Calculated properties

r²SCAN+rVV10 predicts that RbScGeTe3 (P21/m) has an energy offset between the first and second valence bands of 0.00 eV. r²SCAN predicts that Mg2Ag3Zn (Cmmm) has an ε1 at 633 nm of -7.0 and an ε″(633 nm) of 8.4. r²SCAN shifted to the HSE06 gap predicts that PdPbCs₂F₆ (Fm3̄m, #225) has a refractive index in the long-wavelength limit of 1.75, an electronic part of the relative permittivity (εel) of 3.06, a real part of the complex refractive index at 589 nm of 1.82, an Abbe value of 12, a photon energy hν at the 1 per micron onset of direct absorption of 3.27 eV and a theoretical absorption onset relative to the band gap of 0.03 eV. HSE06 predicts that HTeSe₂ (C2/m, #12) has a theoretical band gap Eg of 0.00 eV.